r2SCAN+rVV10 predicts that a single Mn adatom on graphene with its in-plane lattice constant expanded by 1.5% in both directions has a distance to the nearest C atom (at the easiest hop's saddle) of 2.29 Å, a height above the clean surface's outermost atom (at the easiest hop's saddle) of 2.16 Å, a Bader charge (at the easiest hop's saddle) of 0.65 e and a magnitude of its Hirshfeld spin moment (at the easiest hop's saddle) of 5.51 μB.